Ba2AuZn6Ga (space group C2/m) by r2SCAN meta-GGA => volume 22.8 Å³ per atom